Calculated properties

Crystal  Space group  Case  Functional  Remark  Result
Ru34AlO2  P-3m1  -  r2SCAN  -  magnetic moment 0.00 μB per atom
GeSi2N4  P21/m  -  r2SCAN  -  theoretical band gap 4.28 eV
Cs<sub>3</sub>MnI<sub>5</sub>  I4/mcm  -  r2SCAN+U+rVV10  the magnetic order is undecided  magnetic moment 0.56 μB per atom
Bi<sub>2</sub>ZnFeTe<sub>5</sub>  P-1  -  r2SCAN+rVV10  -  density 6.66 g/cm³; energy above competing phases 77 meV/atom; cohesive energy 2.90 eV/atom
FeOsO<sub>4</sub>  C2/m  -  r2SCAN+U  -  largest atomic moment 3.87 μB; magnetisation 0.00 T; size of the spin polarisation at Fermi level 0.00 %; lead of parallel spins over the best other order -11 meV per magnetic atom
MnHf<sub>2</sub>MoN<sub>2</sub>  P4mm  -  r2SCAN  the magnetic order is undecided  magnetic moment 0.00 μB per atom
YCoTiI<sub>7</sub>  C2  -  r2SCAN+U+rVV10  -  volume 42.2 Å³ per atom
Cu<sub>2</sub>MnWTe<sub>5</sub>  C2  -  r2SCAN+rVV10  with spin-orbit coupling  energy above competing phases 53 meV/atom
Fe9Si  P4/mmm  (201) surface  r2SCAN  -  surface energy 2.37 J/m²
BaCeN<sub>2</sub>  P6<sub>3</sub>/mmc  -  DD-r2SCANH with spin-orbit coupling  -  theoretical band gap 1.46 eV
TaVRu<sub>2</sub>  Fm-3m  -  r2SCAN  -  magnetic moment 0.00 μB per atom
FeAuSi<sub>2</sub>  P4/mmm  -  r2SCAN  -  magnetic moment 0.03 μB per atom